Mg3ZnTe4 [P-43m] by r²SCAN+rVV10 -> modulus of rigidity (G) 15 GPa, elastic modulus 40 GPa
SmZnAsO [P4/nmm] by DFT-r2SCAN -> modulus of rigidity (G) 41 GPa, elastic modulus 106 GPa